DFT results

When AgSnTeSe in R-3m, #166 is calculated with r2SCAN+rVV10, the Ag–Se nearest-neighbor distance is 2.71 angstrom and the Sn–Te nearest-neighbor distance is 2.93 angstrom.
We ran DFT (r2SCAN) on NbAs in P-6m2, #187 and found that its Nb–As nearest-neighbor distance is 2.63 angstrom.
We ran r2SCAN+rVV10 on Sc2GeI2 in R-3m, #166 and found that its Sc–Ge nearest-neighbor distance is 2.73 angstrom and its Sc–I nearest-neighbor distance is 2.99 angstrom.
When pyrite-type NiS2 is calculated with DFT (r2SCAN), the shortest S–S bond length is 2.07 angstrom and the Ni–S nearest-neighbor distance is 2.40 angstrom.
When Pr6RuBr10 in P-1, #2 is calculated with r2SCAN+rVV10, the Pr–Ru nearest-neighbor distance is 2.73 angstrom and the Pr–Br nearest-neighbor distance is 2.91 angstrom.
We ran DFT (r2SCAN) on Ti6C5O in C2/m, #12 and found that its Ti–C nearest-neighbor distance is 2.10 angstrom and its Ti–O nearest-neighbor distance is 2.20 angstrom.
We ran r2SCAN+rVV10 on BiSbBr6 in C2 and found that its Sb–Br nearest-neighbor distance is 2.82 angstrom and its Bi–Br nearest-neighbor distance is 2.87 angstrom.
We ran DFT (r2SCAN) on BaGa2Ge2O8 in P21/c, #14 and found that its Ge–O nearest-neighbor distance is 1.73 angstrom, its Ga–O nearest-neighbor distance is 1.81 angstrom and its Ba–O nearest-neighbor distance is 2.73 angstrom.
When HfFe2Si2 in Pbcm, #57 is calculated with DFT (r2SCAN), the Fe–Si nearest-neighbor distance is 2.28 angstrom and the Hf–Si nearest-neighbor distance is 2.71 angstrom.
We ran r2SCAN+rVV10 on ordered Cd0.75Zn0.25Te in P-43m, #215 and found that its Zn–Te nearest-neighbor distance is 2.66 angstrom and its Cd–Te nearest-neighbor distance is 2.82 angstrom.
We ran DFT (r2SCAN) on Sc5SeS5 in C2/m, #12 and found that its Sc–S nearest-neighbor distance is 2.53 angstrom and its Sc–Se nearest-neighbor distance is 2.62 angstrom.
When Sc4PdAg3 in P4/mmm, #123 is calculated with DFT (r2SCAN), the Sc–Pd nearest-neighbor distance is 2.87 angstrom and the Sc–Ag nearest-neighbor distance is 2.94 angstrom.
We ran DFT (r2SCAN) on antiperovskite Sc3InN in Pm-3m and found that its Sc–N nearest-neighbor distance is 2.23 angstrom and its Sc–In nearest-neighbor distance is 3.15 angstrom.
When C8H7Co2O6P in Cc is calculated with r2SCAN+rVV10, the H–O nearest-neighbor distance is 0.97 angstrom, the H–C nearest-neighbor distance is 1.08 angstrom, the C–O nearest-neighbor distance is 1.25 angstrom, the shortest C–C bond length is 1.38 angstrom, the P–O nearest-neighbor distance is 1.52 angstrom and the Co–O nearest-neighbor distance is 1.98 angstrom.
When Sr6YCr(BO3)6 in R-3 is calculated with r2SCAN+U, the B–O nearest-neighbor distance is 1.36 angstrom, the Cr–O nearest-neighbor distance is 2.00 angstrom, the Y–O nearest-neighbor distance is 2.27 angstrom and the Sr–O nearest-neighbor distance is 2.53 angstrom.